Compound	System	Method	Remark	Binding energy of the Ru 3d5/2 photoemission line (zero at the Fermi level, calibrated using one measured line) [eV]	Ru 3d5/2 CLS relative to the substrate component [eV]
Ru(0001)-(2×2) with 0.25 ML of O in hcp sites	surface Ru atom (bonded to 9 Ru, and to Cl of the adsorbate; 1.2 Å below the adsorbate-free surface's top heavy atom; one of 3 alike) beside reacted Si(nPr)Cl3 (split into C3H7ClSi (on O and Ru) and 2 × Cl (on Ru)), coverage 0.99 × 10¹⁴ cm⁻²	RPBE ΔSCF on r²SCAN+rVV10 geometries	its lab check passed, but had no case like this; other products may be lower	279.72	-0.28